{"compound": "CsCl2(100) surface", "space_group": "No. 139", "system": "9.4-Å-thick slab", "method": "HSE06", "surface energy γ [J/m2]": 0.2}
{"compound": "FeCoSb4(110) surface", "space_group": "No. 10", "system": "8.4-Å-thick slab", "method": "PET-OMat-S (machine-learned potential)", "surface energy γ [J/m2]": 0.7}
{"compound": "BaSr2CrF8", "space_group": "P-1", "system": "(110) surface, 3.5 Å film", "method": "r2SCAN", "maximum spin magnetic moment on a single atom [Bohr magnetons]": 3.239}
{"compound": "strontium orthostannate (Sr2SnO4)", "space_group": "No. 64", "system": "cadmium replacing tin, 1-in-4 replacement", "method": "PBEsol", "substitutional energy [eV]": 5.4}
{"compound": "Mo4Rh5Zn(110) surface", "space_group": "No. 123", "system": "7.7-Å-thick slab", "method": "HSEsol", "computed band gap [eV]": 0.0}
{"compound": "AuCu3", "space_group": "No. 194", "system": "neutral vacancy on the gold sublattice, 24-atom supercell, Au-rich conditions", "method": "HSE06", "remark": "doubtful: it includes the strain energy of another functional's geometry", "E_f [eV]": 1.3}
{"compound": "Sr4IrAu(101) surface", "space_group": "No. 123", "system": "4.2-Å-thick slab", "method": "r2SCAN", "remark": "doubtful", "mean density of states in a window of roughly ±0.2 eV centred on EF [states/eV per atom]": 0.472}
{"compound": "TiWB2(110) surface", "space_group": "No. 38", "system": "4.4-Å-thick slab", "method": "PBEsol", "mean density of states in a window of roughly ±0.2 eV centred on EF [states/eV per atom]": 0.674}
{"compound": "PdCu3(0001) surface", "space_group": "No. 194", "system": "8.4-Å-thick slab", "experiment": "bulk PdCu3 (Fm-3m): band gap 0 eV (a metal, no gap)", "method": "HSE06", "computed band gap [eV]": 0.0}
{"compound": "Hf4SiGe3", "space_group": "No. 221", "method": "sX-LDA", "mean density of states in a window of roughly ±0.4 eV centred on EF [states/eV per atom]": 0.221}
{"compound": "PbGe2Se3", "space_group": "No. 63", "method": "r2SCAN", "mean density of states in a window of roughly ±0.4 eV centred on EF [states/eV per atom]": 0.103}
{"compound": "AgZnGaS3", "space_group": "No. 8", "method": "r2SCAN", "E_f [eV per atom]": -0.7}
{"compound": "MnRhNiGa", "space_group": "No. 216", "method": "HSE03", "mean density of states in a window of roughly ±0.2 eV centred on EF [states/eV per atom]": 0.198, "electron spin polarization in an energy window around EF [%]": 55.46, "maximum spin magnetic moment on a single atom [Bohr magnetons]": 4.079}
{"compound": "Zr5RuCo4", "space_group": "No. 123", "method": "r2SCAN+rVV10", "remark": "doubtful: it includes the strain energy of another functional's geometry", "E_f [eV per atom]": -0.4}
{"compound": "In4Sb4SeS3", "space_group": "No. 8", "method": "HSE06+D3", "volume per atom [Å³/atom]": 32}
{"compound": "Y4Ni8AlGaGe6", "space_group": "No. 121", "method": "HSE06", "volume per atom [Å³/atom]": 16}
{"compound": "MnPdCu4", "space_group": "No. 216", "system": "magnesium replacing manganese, 1-in-4 replacement", "method": "HSE06", "mean density of states in a window of roughly ±0.4 eV centred on EF [states/eV per atom]": 0.277, "electron spin polarization in an energy window around EF [%]": -5.01, "total spin moment ms of the cell [Bohr magnetons]": 14.17, "maximum spin magnetic moment on a single atom [Bohr magnetons]": 4.550}
{"compound": "Fe2AlSi", "space_group": "No. 123", "method": "r2SCAN", "mean density of states in a window of roughly ±0.2 eV centred on EF [states/eV per atom]": 0.837, "avg. Fermi velocity vF [10⁵ m/s]": 2.829}
{"compound": "VW8(110) surface", "space_group": "No. 139", "system": "6.6-Å-thick slab", "method": "HSEsol", "mean density of states in a window of roughly ±0.2 eV centred on EF [states/eV per atom]": 0.692}
{"compound": "HfVO4", "space_group": "No. 12", "method": "HSE06", "volume per atom [Å³/atom]": 13}
{"compound": "Sr2Sc2Bi2S(100) surface", "space_group": "No. 139", "system": "7.3-Å-thick slab", "method": "PBEsol", "mean density of states in a window of roughly ±0.2 eV centred on EF [states/eV per atom]": 0.861}
{"compound": "Ti4GaGeN2(11-20) surface", "space_group": "No. 187", "system": "6.0-Å-thick slab", "method": "r2SCAN", "mean density of states in a window of roughly ±0.2 eV centred on EF [states/eV per atom]": 0.553}
{"compound": "TaPd6Cu5", "system": "thin film exposing the (010) face, film thickness ca. 12 Å, Miller indices {110} in the underlying tetragonal lattice, Ni substitution at the outermost Cu positions", "method": "LDA", "magnetic moment per atom [Bohr magnetons per atom]": 0.0}
{"compound": "YCoRuGe2(100) surface", "space_group": "No. 119", "system": "10.1-Å-thick slab", "method": "rev-vdW-DF2", "mean density of states in a window of roughly ±0.2 eV centred on EF [states/eV per atom]": 0.750}